We ran RPBE//r²SCAN+rVV10 on the reaction Sc* + 3 F* + HNMe2(g) → Sc vacancy + ScF2(NMe2)(g) + HF(g) at a top Sc atom (originally bonded to 5 F) on ScF₃(100) slab at its fivefold-coordinated site (simulation cell with a 1.62 nm² cross-section parallel to the surface) (remark: r2SCAN+rVV10 missed its lab check on which materials etch; the vacancy's form may be peculiar to r2SCAN+rVV10) and found that its overall reaction energy per atom removed is 5.86 eV. When the reaction Al* + 3 F* + 2 HCl(g) → Al vacancy + AlFCl2(g) + 2 HF(g) at a top Al atom (originally bonded to 2 O and 2 F) on a-Al₂O₃ with 7.2 F/nm² (simulation cell with a 1.11 nm² cross-section parallel to the surface) is calculated with ωB97M-V//r²SCAN+rVV10 (remark: r2SCAN+rVV10 missed its lab check on which materials etch; one patch of a glass that a learned potential made; the surface is metastable, as it has a lower form), the overall reaction energy per atom removed is 3.59 eV. We ran r²SCAN+rVV10 on the reaction Zn* + 2 Cl* + HCOOH(g) → Zn vacancy + ZnCl(HCOO)(g) + HCl(g) at a top Zn atom (originally bonded to 4 Cl) on (100) surface of δ-ZnCl₂ (simulation cell with a 1.82 nm² cross-section parallel to the surface) (remark: this method missed its lab check on which materials etch) and found that its overall reaction energy per atom removed is 3.03 eV. We ran rev-vdW-DF2//r²SCAN+rVV10 on the reaction La* + 3 Cl* + 2 Hhfac(g) → La vacancy + LaCl(hfac)2(g) + 2 HCl(g) at a top La atom (originally bonded to 8 Cl) on LaCl₃(101̄0) slab (simulation cell with a 1.96 nm² cross-section parallel to the surface) (remark: r2SCAN+rVV10 missed its lab check on which materials etch) and found that its overall reaction energy per atom removed is 3.53 eV.